Simulation summary

When a single gas-phase pair of neutral Ni and Tl atoms (lowest unrestricted SCF solution located) is calculated with scalar-relativistic Hartree-Fock (remark: unlike r2SCAN's), the N_α − N_β at R = 1.8 Å is 3, the N_α − N_β at R = 2 Å is 3 and the N_α − N_β at R = 2.2 Å is 3. We ran scalar-relativistic Hartree-Fock on an isolated pair of neutral Co and Cu atoms (lowest electronic state found, spin-unrestricted) (remark: unlike r2SCAN's) and found that its N_α − N_β at R = 0.8 Å is 4, its N_α − N_β at R = 1.1 Å is 2, its N_α − N_β at R = 1.2 Å is 4, its N_α − N_β at R = 1.3 Å is 4, its N_α − N_β at R = 1.4 Å is 4 and its N_α − N_β at R = 1.5 Å is 4.